Simulation summary

Formula & Space group & Theory & Remark & Calculated E$_g$ [eV] \\
\hline
Ta$_2$Te & P4/nmm & rev-vdW-DF2 & - & 0.00 \\
BaSrCaMoO6 & F-43m & r²SCAN+rVV10 & - & 2.47 \\
LaBN$_2$ & P$\bar{1}$ & DFT-HSE06 & - & 3.21 \\
Ga$_3$SbTe$_3$ & Cm & DFT-HSE06 & - & 0.72 \\
TcSn$_3$Hg$_4$Ag$_8$Se$_{16}$ & Cm & DFT-HSE06 & - & 0.52 \\
InBa$_2$ & Pnma & DFT-r2SCAN & - & 0.00 \\
AgAlSiSe4 & I-4 & DFT-HSE06 & - & 2.03 \\
ZnAg$_{18}$N$_6$Se$_5$O$_{18}$ & P1 & DFT-r2SCAN & - & 0.06 \\
CuGd$_3$O$_6$ & P$\bar{1}$ & DFT-HSE06 & - & 2.17 \\
MoSnO$_2$ & C2/m & HSE06+D3 & - & 0.00 \\
ordered Mg$_{0.5}$Cd$_{0.25}$Zn$_{0.25}$S & I$\bar{4}$2m & DFT-HSE06 & - & 3.46 \\
CuTi$_8$O$_{40}$S$_7$ & P1 & DFT-HSE06 & - & 1.84 \\
As1 Ba2 Br1 & No. 166 & DFT-HSE06 & - & 1.85 \\
BaNdInO4 & P21/c & DFT-HSE06 & 4f levels left out & 4.18 \\
MoAl$_7$Gd$_8$O$_{24}$ & P$\bar{1}$ & DFT-HSE06 & - & 3.33 \\
AsTeSe$_4$ & C2/m & optB86b-vdW & - & 0.00 \\